Calculated properties

Task: estimate the HISS result for Hf₄Ta₄Ga₃Si (space group P2, monoclinic) (remark: doubtful: it includes the strain energy of another functional's geometry).
Answer: enthalpy of mixing ΔH_mix from the Ima2 end members HfTaGa and HfTaSi -5.297 meV/atom

Task: estimate the LDA result for Hf2Ta2GaSi (space group C2) (remark: doubtful: it includes the strain energy of another functional's geometry).
Answer: enthalpy of mixing ΔH_mix from the Ima2 end members HfTaGa and HfTaSi -1.613 meV/atom